Simulation summary

formula & symmetry & method & result \\
\hline
I6MnO18Tl2 & R-3 & PBE+U & average volume per atom 17 Å³/atom \\
Pb3STe5Zn3 & P3m1 & DFT-r2SCAN & density ρ 5.903 g/cm3; average nearest-neighbour interatomic distance 2.748 Å; unit-cell parameter a 4.355 Å; lattice constant c 25.49 Å; average nearest-neighbor distance at the 4-coordinate Pb site 3.069 Å \\